{"compound": "LuIr3", "space_group": "Pm-3m", "method": "GGA-PBE", "density [g/cm³]": 19.24, "decomposition energy (negative if stable) [meV/atom]": 128, "E_coh [eV/atom]": 7.01, "electronic density of states at the Fermi level N(EF) [per eV per atom]": 1.22}
{"compound": "CaNi2B2", "space_group": "I4/mmm", "system": "(001) surface, no spin", "method": "r²SCAN", "work function [eV]": 2.21}
{"compound": "C4 Ga2 Mo2 Ti3", "space_group": "R-3m", "method": "r²SCAN", "ΔEf [eV/atom]": -0.65}
{"compound": "ZnBe2O3", "space_group": "Cc", "method": "r²SCAN", "net magnetization [Bohr magnetons per atom]": 0.00}